a regular In-O bond near the interface of amorphous Al2O3 on amorphous InGaZn4O7, 2.0 Å into the amorphous InGaZn4O7 from interface 2, total charge 0, reaction: In-O + H2O → In-OH + H-O / r2SCAN (remark: one path at one site in one model; not checked against measurements) / energy difference between final and initial states, E_f − E_i: 0.17 eV
CuAu-type InGaAs2, point defect As_In, ordered alloy, lowest-energy configuration for each charge state / r2SCAN (remark: not checked against measurements) / P_min (q = +1, E_F at VBM), lowest principal value of the elastic dipole tensor P_ij (P > 0 for expansion): -2.2 eV / intermediate principal double-force moment of the defect (elastic dipole, positive = expansive), charge +1, Fermi level at the top of the valence band: 0.4 eV / P_max(q = +1, E_F = E_VBM), largest eigenvalue of the elastic dipole tensor (positive = expansion): 0.4 eV
amorphous SiO2 with 4.1 OH per nm², reaction O-[C3H9Si]* + Hf(MeCp)2Me(OMe) → O-Hf(MeCp)2(OMe)* + [C3H9Si]Me (Hf(MeCp)2Me(OMe) = methoxo(methyl)bis(methylcyclopentadienyl)hafnium) at a full inhibitor layer of (dimethylamino)trimethylsilane (bound by SiMe3(NMe2) + H* → SiC3H9* + C2H7N; 2.8 per nm²), less one molecule per cell,, 1.45 nm² cell / ωB97M-V//r2SCAN+rVV10 (remark: not checked against measurements; one patch of a glass that a learned potential made; the separated products may be too high; the slab has a lower form) / ΔE, separated reactants → separated products: -0.45 eV
decomposition of surface-bound Mo(OH) to surface-bound MoO and hydrogen adatom on Mo(111) / harmonic transition-state theory on r2SCAN+rVV10//rev-vdW-DF2 (remark: the same calculation in rev-vdW-DF2 missed its lab check on barriers) / log10 of the forward rate constant in s⁻¹ at 200 °C: 3.1 / log10 of the forward rate constant in s⁻¹ at 300 °C: 4.8 / log10 of the forward rate constant in s⁻¹ at 400 °C: 6.0 / log10 of the reverse rate coefficient in s⁻¹ per surface site at 300 °C, for unit coverages of the reacting species: -0.5
a-InGaZnO4 (cooling rate 3 K/ps), O atom (neighbours In at 2.19 Å (which has 5 O), In at 2.21 Å (5 O), In at 2.23 Å (5 O), In at 2.32 Å (6 O); 2.64 Å from the defect) at an O vacancy (charge +1; the missing O was bonded to 2 In and 1 Zn; nearest metals Zn at 1.9 Å, In at 2.0 Å, In at 2.0 Å, Ga at 3.3 Å and Zn at 3.6 Å) / r2SCAN (remark: a learned potential made the glass; this form is never the stable one in HSE06) / atomic s spin population ρ_s in the PAW sphere: 0.012 electrons / p-projected spin density integrated over the atomic PAW sphere: 0.068 electrons
the gas-phase reaction Ti(CH3CH(CH3)O)4 → TiH(CH3CH(CH3)O)3 + CH3C(CH3)O / optB88-vdW//PBE0-D3(BJ) (remark: not checked against measurements) / heat of reaction, ΔH, at 298 K: 196.3 kJ mol⁻¹
O on N's site in a stack of monoclinic HfO2(010) between TiN(001) electrodes with 7.5 more O per nm², in the electrode's outer plane at interface 1, at a site bonded to 5 Ti, 9.4×10¹³ per cm² / r2SCAN (remark: one site in one model; only its sign was checked against measurements) / ΔSBH for electrons (positive = increase in effective work function): 0.00 eV
wurtzite GaN (space group P63mc), B on Ga's site next to interstitial N, charge 0, spin 1/2, about Cs symmetry, nucleus: N with 1 N at 1.35 Å, 1 B at 1.50 Å and 1 Ga at 2.17 Å, part of the defect and with the most spin / HSE06 / p-projected spin magnetization within the atom's PAW sphere: 0.421 electrons
hexagonal ZnO (P63mc) in which Si substitutes for 2.08% of the Zn (dopant concentration 8.8×10²⁰ cm⁻³), neutral dopants on a regular lattice, r2SCAN cell of the dopant-free crystal, SOC off / TASK on r2SCAN geometries (remark: not checked against measurements) / doping-induced valence band edge shift (aligned at the host cores): -0.017 eV / fraction of spectral weight preserved at the valence band edge: 85 % / Si character of the VBM: 0.0 % / dopant-induced CB edge shift (host-core reference): -0.140 eV / conduction-band-edge spectral weight after doping: 98 % / Si contribution to the conduction band minimum: 0.7 %
gas-phase dissociation n-Si4H10 → SiH3SiH2SiH2 + SiH3, parent molecule: tetrasilane / r2SCAN-D4//ωB97X-D3(BJ) (remark: not checked against measurements) / BDE at 0 K: 2.94 eV
reaction cod* → cyclo[CH2CH2CHCHCH2CHCHCH]* + H* on Al/Ir-terminated IrAl(110), cod: 1,5-cyclooctadiene / r2SCAN+rVV10//rev-vdW-DF2 (remark: the same calculation in rev-vdW-DF2 missed its lab check) / reaction barrier measured from the adsorbed reactant: 0.83 eV / E_a,app (from the gas-phase reactant): -1.41 eV
Si(100)-(2×1) with every dimer capped by one OH and one H, the OH groups aligned on one side of the row, C atom (in C6H16HfN2; bonded to 3 H and N; one of 2 alike) of the adsorbed product of the step O-H* + O-Hf(NEtMe)3* → (O)2Hf(NEtMe)2* + HNEtMe (earlier: Hf(NEtMe)4 binds at O-H and loses NEtMe as HNEtMe), 0.85 nm⁻² coverage / r2SCAN ΔSCF on r2SCAN+rVV10 geometries (remark: its lab check passed, but had no case like this; the product may have lower forms) / E_B(C 1s) (adsorbate-free surface E_vac = 0, calibrated to one experimental line): 290.31 eV
wurtzite CoO(0001) with 5.7 bridging OH per nm² (a model of cobalt's native oxide), MoO2Cl2 adsorbed, 1.40 nm² cell, gas at 10 Pa / transition-state theory on rev-vdW-DF2//r2SCAN+rVV10 (remark: not checked against measurements; includes a rearrangement of the surface; this method nearly closes the oxide's gap) / log10 θ_eq of the intact molecule at 250 °C, neglecting reactions: 0.0
amorphous In_1Sn_1Zn_1O_x / HSE06 (remark: a learned potential made the glass; not checked against measurements) / share of the lowest empty state on In: 19 % / share of the lowest empty state on Sn: 16 % / share of the lowest empty state on Zn: 12 % / share of the lowest empty state on O: 52 %
PtSi (space group Pnma), B on Si's site / RPBE (remark: not checked against measurements; the crystal distorts easily, so it may depend on the cell) / formation energy relative to the most stable B site in the extreme Pt-rich limit, where a native defect has zero formation energy: 0.00 eV / formation energy relative to the most stable B site in the extreme Si-rich limit, where a native defect has zero formation energy: 0.59 eV / defect formation energy relative to the lowest-energy B site, with chemical potentials halfway between their extremes: 0.01 eV
4H-SiC (P63mc) with N on 2.08% of the C sites (1.0×10²¹ cm⁻³), periodic array of neutral dopants, site beside 4 Si (quasi-cubic), at the undoped r2SCAN lattice, site symmetry 3m / r2SCAN (remark: not checked against measurements; another form is close in energy, and other methods may prefer it) / c-axis lattice strain upon cell relaxation: -0.035 % / lattice strain ε_⊥c for an unconstrained cell: -0.086 % / dopant lattice expansion coefficient β = (Δa/a)/N: -0.68 Å^3 / calculated lattice-strain contribution to the doping-induced band gap change: -0.003 eV
gaseous CdF, name: cadmium monofluoride / ωB97M-V//ωB97X-D3(BJ) / ΔE_relax (cation, neutral geometry → cation geometry): -0.09 eV / energy of the optimised anion relative to the vertically formed anion: -0.13 eV
gas-phase reaction Si(CH3)3(OCH3) + Si(OCH3)(OSiH3)3 → Si(CH3)3(OSi(OSiH3)3) + CH3OCH3, second reactant: a molecular model of a methoxy group; surface modeled: silica / ωB97X-D3(BJ) / entropy of the singlet transition state relative to the separated reactants at 298 K and 1 bar: -226.9 J/(mol K) / vibrational zero-point component of Δ‡H on the singlet PES referenced to the separated reactants: 2.9 kJ mol⁻¹
AlN (wurtzite), In content 25% of all cation sites, adjacent basal planes filled in turn by In, no applied stress, Al36In12N48 supercell, polarity inversion in 48 f.u. via the lowest-energy unconstrained route found / LDA (remark: not checked against measurements) / activation barrier for ferroelectric switching: 96.6 meV per formula unit
oxygen interstitial (O_i) in amorphous Ga-Zn oxide with Ga:Zn = 2:1, site with a peroxide configuration at q = 0, one O bonded to two Ga (2.04, 2.21 Å), the other to Zn (1.94 Å) and Ga (2.03 Å), E_F at the CBM, referenced to ½O2 / r2SCAN (remark: a learned potential made the glass; not checked against measurements, and a related check on crystals missed; one site in one model) / formation energy at charge 0: 0.97 eV / formation energy at charge -2: -1.99 eV
Cr_Hf in free-standing monolayer 1T-HfSe2 / HSE06 (remark: depends on the cell's size; a hybrid suits the metal reservoir poorly; a lower bound, as the guest's own compounds aren't counted; not checked against measurements) / ΔE_f, neutral charge state, Hf-rich, Cr supplied by bcc Cr: 3.00 eV / ΔE_f, neutral charge state, Se-rich, Cr supplied by bcc Cr: -1.65 eV
NO/porous h-BN (one molecule, free-standing monolayer, one six-atom ring removed, one H on each of the 6 pore-edge atoms) / r2SCAN+rVV10 (remark: the molecule can also react with the sheet) / ΔE_ZPE from the free gas to the transition state for permeation: 0.036 eV
near-interfacial O_i defect in a SiO2/Si3N4 stack, amorphous SiO2 layer, 5.5 Å away from interface 1, bonded to 2 silicon atom(s) when the charge is 0 and 2 when it is -2 / r2SCAN (remark: one site in one model; the defect moves or rebonds away from this site; not converged with the cell's size; its depth differs with its charge; the same calculation in HSE06 missed its lab check) / (0/-2) charge transition level above the VBM of amorphous Si3N4: 0.92 eV
gaseous Ru(CH2CHCHCH2)(PhEt), 10 Pa in 100 Pa of N2, PhEt: ethylbenzene / unimolecular rate theory on ωB97M(2)//PBE0-D3(BJ) (remark: the same calculation in ωB97M-V missed its lab check on main-group rates; far from the other functionals) / log10 of an upper bound on the total one-step unimolecular decomposition rate in s⁻¹ at 100 °C: -30.4 / log10 of an upper bound on the total one-step unimolecular decomposition rate in s⁻¹ at 200 °C: -19.7 / log10 of an upper bound on the total one-step unimolecular decomposition rate in s⁻¹ at 300 °C: -12.8 / log10 of an upper bound on the total one-step unimolecular decomposition rate in s⁻¹ at 400 °C: -8.0 / T(k_tot,upper = 0.01 s⁻¹) for one-step unimolecular decomposition: 585 °C
Ag_W in W(110) (site depth 4.4 Å) / rev-vdW-DF2 / Ag z-coordinate relative to the top atoms of the clean slab (positive towards vacuum): -4.43 angstrom / Ag off-centering distance: 0.01 angstrom / minimum Ag–W interatomic distance: 2.78 angstrom / Bader net atomic charge Q(Ag): -0.50 e / greatest distance moved by a host atom: 0.04 angstrom
cubic Sc2O3, point defect As_O / G₀W₀@r2SCAN + r2SCAN relaxation energies (remark: the host's gap may be too narrow; not converged with the cell's size; not checked against measurements) / (3+/+) charge transition level above the VBM: 2.90 eV / (+/-) charge transition level above the VBM: 3.84 eV
amorphous In-Zn mixed oxide with a molar In-to-Zn ratio of 1:1, O atom (bonded to 4 In; 3.01 Å from the defect) at an O vacancy holding one H (charge -1; as H on metal; the missing O was bonded to 3 In and 1 Zn; nearest metals In at 1.7 Å, In at 2.3 Å, In at 2.5 Å, In at 2.5 Å and Zn at 3.5 Å) / HSE06 on r2SCAN geometries (remark: such values missed their lab check; a learned potential made the glass; it may ionize in a larger cell; metals trap two of the electrons, and in HSE06 such forms are almost never as stable as charge +1) / nuclear quadrupole coupling constant C_Q of ¹⁷O: 1.79 MHz
4H-SiC, point defect Br_C, 4H polytype, C(h) site, q = +3, no phonon-carrier scattering, defect concentration 1×10²⁰ cm⁻³, directionally averaged / PBEsol (partly with r2SCAN force constants) + T-matrix and Boltzmann transport (remark: the same calculation in r2SCAN missed its lab check on dopants that give free carriers; the defect's scattering is probably a little low; from a small supercell, whose images affect the defect strongly) / k_L (T = 200 K): 249 W/mK / k_L (T = 400 K): 115 W/mK / k_L (T = 600 K): 80.1 W/mK
zinc blende GaN with Mg on 16.7% of the cation sites and Ti on 16.7% of the cation sites, stress-free, one quasi-random Ga32Mg8Ti8N48 cell / HSE06 on r2SCAN+rVV10 geometries (remark: this method missed its lab check) / calculated E_gap (counting any defect levels): 3.1 eV
wurtzite AlN (space group P63mc), Hg on Al's site, net spin 1 μB at charge 0 and 0 μB at charge -1 / HISS (remark: such values missed their lab check) / FWHM at 0 K of the luminescence from electron capture by a centre of charge 0: 0.45 eV / full width at half maximum of the emission band at 0 K for hole capture at charge -1: 0.43 eV
fluorine interstitial (F_i) in amorphous In-Zn oxide with In:Zn = 5:1, site where it relaxes to a fluoride ion in charge state -1, F coordinated to two In atoms at 2.14 and 2.21 Å, E_F at the CBM, relative to ½F2 / DD-PBE0 (remark: a learned potential made the glass; not checked against measurements; one site in one model) / formation energy at charge -1: -3.11 eV
gaseous SnH3(OSiMe3), name: trihydrido(trimethylsiloxo)tin / r2SCAN-D4//ωB97X-D3(BJ) (remark: not checked against measurements) / IP_vert: 9.18 eV / adiabatic ionization energy (AIE): 8.59 eV / adiabatic electron affinity (AEA): 0.30 eV / VDE of the anion: 1.97 eV